Computed values

the gas-phase reaction Ir(hfac)(C2H4)2 → Ir(hfac)(C2H4) + C2H4, hfac: hexafluoroacetylacetonato by PBE0-D3(BJ) → r(Ir-C), leaving ligand, reactant geometry 2.095 Å, Wiberg-Mayer bond order to the leaving group (total) 1.24, atoms-in-molecules (AIM) charge on the leaving ligand in the reactant -0.06 e, electronic dissociation energy to frozen fragments 322 kJ mol⁻¹
gas-phase reaction Ir(Me-amd)(C2H4)2 → Ir(Me-amd)(C2H4) + C2H4, Me-amd: N,N'-dimethylacetamidinato by PBE0-D3(BJ) → r(Ir-C), leaving ligand, reactant geometry 2.095 Å, Wiberg-Mayer bond order to the leaving group (total) 1.22, atoms-in-molecules (AIM) charge on the leaving ligand in the reactant -0.16 e, electronic dissociation energy to frozen fragments 301 kJ mol⁻¹